Computed values

Sr3Y2P4 (Cmcm) | r2SCAN meta-GGA | density 3.65 g/cm³ | energy above competing phases 72 meV/atom | cohesive energy 4.48 eV/atom
BaLa2Ga2As4 (P-1) | r2SCAN meta-GGA | density 5.63 g/cm³ | cohesive energy 4.24 eV/atom
NiFe2O4 (C2/m) | r²SCAN+U | density 5.38 g/cm³ | energy above competing phases 33 meV/atom; vs measured: NiFe2O4 (Fd-3m): density = 5.38 g/cm³ (theoretical (fully dense) density)
Al2Te2S (R-3m) | r²SCAN+rVV10 | density 4.60 g/cm³ | energy above competing phases 239 meV/atom | cohesive energy 3.65 eV/atom | states at Fermi level 0.19 per eV per atom
Hf3Sn (Pm-3m) | r2SCAN meta-GGA | density 12.61 g/cm³ | energy above competing phases 23 meV/atom | cohesive energy 5.85 eV/atom | states at Fermi level 0.63 per eV per atom
Sc2V3Sb4 (P63/mmc) | r²SCAN+rVV10 | density 6.26 g/cm³ | energy above competing phases 167 meV/atom | cohesive energy 4.32 eV/atom | states at Fermi level 0.25 per eV per atom
Sr3RuO5 (P4/nbm) | r2SCAN meta-GGA | density 5.58 g/cm³ | energy above competing phases 34 meV/atom | cohesive energy 5.34 eV/atom | states at Fermi level 0.19 per eV per atom
La3CuO5 (P21/m) | r2SCAN meta-GGA | density 5.94 g/cm³ | energy above competing phases 28 meV/atom | cohesive energy 6.46 eV/atom
SrCdGa4O8 (Imm2) | r2SCAN meta-GGA | density 5.43 g/cm³ | energy above competing phases 36 meV/atom | cohesive energy 4.76 eV/atom
Cs2AuBi (Cmme) | r2SCAN meta-GGA | density 6.06 g/cm³ | energy above competing phases 22 meV/atom | cohesive energy 2.29 eV/atom
ZnSn2SiO5 (P21/c) | r²SCAN+rVV10 | density 4.92 g/cm³ | energy above competing phases 103 meV/atom | cohesive energy 5.02 eV/atom
CaRuSiSe5 (P21) | r2SCAN meta-GGA | density 4.95 g/cm³ | energy above competing phases 152 meV/atom | cohesive energy 4.03 eV/atom
MoCoPt2 (C2/m) | r2SCAN meta-GGA | density 16.05 g/cm³ | energy above competing phases 20 meV/atom | cohesive energy 5.70 eV/atom | states at Fermi level 0.70 per eV per atom
Ca2NiMoO6 (C2/m) | r²SCAN+U | density 4.79 g/cm³ | energy above competing phases 34 meV/atom
Rb3Y2(AsO4)3 (R-3c) | r2SCAN meta-GGA | density 4.05 g/cm³ | energy above competing phases 35 meV/atom | cohesive energy 4.96 eV/atom
TlVF3 (P63/mmc) | r2SCAN meta-GGA | density 6.39 g/cm³ | cohesive energy 4.43 eV/atom